Formula & Symmetry & System & Functional & Result & measured \\
\hline
Cd$_{6}$ClHS$_{6}$ & Pmc2$_{1}$ & - & HSE06+D3 & calculated band gap 2.36 eV & - \\
NaSiTe$_{2}$ & P-1 & - & r²SCAN+rVV10 & net magnetic moment 0.00 μB/atom & - \\
rhombohedral Bi4CuNiMg2Sm2 & No. 160 & - & HSE06+D3 & formation energy -0.63 eV/atom & - \\
Ru$_{3}$S$_{5}$Se & Pmn2$_{1}$ & - & r²SCAN & volume 15.9 Å³/atom & - \\
F$_{5}$NiY & C2/c & - & HSE & calculated band gap 6.37 eV & - \\
S$_{24}$V$_{13}$ & P-31m & - & r²SCAN & elongation of the equilibrium shape 1; flatness of the equilibrium shape 1.73; share of the equilibrium shape on its main form of face 50 %; mean surface energy of the equilibrium shape 0.31 J/m²; formation energy of a 5 nm particle -1.024 eV per atom; sphericity of the equilibrium shape 0.87 & - \\
FeN$_{2}$Si & Cc & - & HSE & calculated least direct gap 2.27 eV & - \\
Lu$_{2}$NiSb$_{2}$ & I-42d & H interstitial defect & r²SCAN+rVV10 & binding energy of one added H atom -0.61 eV; volume that one added H atom takes up 1.9 Å³; change of the cell's net moment with one H atom added 0.00 μB & - \\
Sb$_{2}$Sn & P-3m1 & - & r²SCAN+rVV10 & bulk modulus 42 GPa & - \\
In$_{8}$Mg$_{3}$S$_{16}$Zn & P2/m & - & r²SCAN & bulk modulus 76 GPa & - \\
Na3B3Te2O12 & Ia-3d & - & r²SCAN & bulk modulus 179 GPa & - \\
O$_{24}$SiV$_{5}$Y$_{6}$ & I-4m2 & - & r²SCAN+U & formation energy -3.20 eV/atom & - \\
CaHf$_{2}$N$_{4}$Zr & R-3m & - & r²SCAN & volume 12.4 Å³/atom & - \\
CN$_{2}$O$_{2}$Y$_{2}$ & P-3m1 & - & r²SCAN & shear modulus 28 GPa; Young's modulus 78 GPa & - \\
Bi$_{2}$F$_{4}$S & P-3m1 & - & G₀W₀@r²SCAN & calculated band gap by G0W0 3.36 eV & - \\
Co5Ni2Pt5 & P-1 & (201) surface & r²SCAN & surface energy 1.86 J/m2 & - \\
NNaO$_{3}$ & Pnma & - & r²SCAN+rVV10 & shear modulus 14 GPa; Young's modulus 36 GPa & NNaO3 (nitratine, R-3c): shear modulus 12 GPa (single crystal, 298 K, isotropic average) \\
CuGeSc(11-20) surface & P-62m & - & r²SCAN & surface energy 1.71 J/m2 & - \\
CaIrAl2 & Cmcm & - & r²SCAN & volume 20.1 Å³/atom & - \\
BaHoCuS3 & Cmcm & - & HSE & formation energy -1.94 eV/atom & - \\
Cu$_{3}$Ir$_{8}$Li$_{4}$Sb$_{4}$Sc$_{3}$Sn$_{6}$Zr$_{7}$ & Cm & - & r²SCAN & shear modulus 67 GPa; Young's modulus 173 GPa & - \\
CuMg$_{2}$Pd(110) surface & Fm-3m & sites: 1 & RPA, on RPBE's structures & adsorption energy of H in the RPA -0.27 eV & - \\
CdHg$_{8}$PbRb$_{4}$S$_{16}$Tl$_{2}$ & F222 & - & r²SCAN+rVV10 & density 5.88 g/cm³; energy above competing phases 41 meV/atom; cohesive energy 2.64 eV/atom & - \\
Ni$_{16}$O$_{32}$Si$_{7}$V & P-43m & - & r²SCAN+U & shear modulus 103 GPa; Young's modulus 267 GPa & - \\
La$_{5}$O$_{12}$Y$_{3}$ & P1 & - & HSE & volume 16.9 Å³/atom & - \\
Ag$_{2}$Cl$_{4}$Pd & Cmce & S at the Cl position & r²SCAN+rVV10, against HSE06's band edges & dopant acceptor level above the valence-band top 0.98 eV; defect's deepest level, from the nearer band edge 0.98 eV & - \\
Nb4SiS8F3 & R3m & - & vdW-DF3-opt2 & net magnetic moment 0.00 μB/atom & - \\
Zn2PtO4 & Cm & - & r²SCAN & volume 11.2 Å³/atom & - \\
O$_{10}$TiV$_{2}$W & P2$_{1}$ & - & r²SCAN+U & shear modulus 42 GPa; Young's modulus 94 GPa & - \\
orthorhombic MoRb2S4 & Pnma, #62 & - & r²SCAN+rVV10 & density 3.18 g/cm³; energy above competing phases -55 meV/atom; cohesive energy 3.99 eV/atom & - \\
O$_{5}$PbSiZr & C2/c & - & r²SCAN & volume 13.8 Å³/atom & - \\
As$_{2}$ThZr & R-3m & - & r²SCAN & formation energy -1.43 eV/atom & - \\